DFT results

When a Ni atom (in C3NiO3; bonded to 3 C, and to 3 Pt of the surface) of the adsorbed product of the step Ni(CO)4 → Ni(CO)3* + CO* on uncovered (111) face of platinum (θ = 0.94 nm⁻²) is calculated with RPBE ΔSCF on r2SCAN+rVV10 geometries (remark: not checked against measurements; the program warned about the relaxation's electronic state; the product may have lower forms; less sure for a transition metal in a compound), the E_B(Ni 2p3/2) + Φ(adsorbate-free surface) − E_B(Ni 2p3/2 of Ni bonded to 4 C in gas-phase Ni(CO)₄) is -2.84 eV.